Computed values

1. monoclinic SnZnSi2O6 (C2/c): PBEsol average volume per atom 13 Å^3/atom
2. rhombohedral Al3Ga3WO12 (R3): PBEsol average volume per atom 10 Å^3/atom